- N on O's site with added H near the interface of amorphous SiO2 on β-Ga2O3(-201), 3.1 Å into the β-Ga2O3 from interface 1: HSE (remark: one site in one model; the passivant doesn't stay bonded at the defect; this method missed its lab check) isotropic hyperfine coupling constant A_iso of the 14N nucleus with the most spin density, charge state +1 32.0 MHz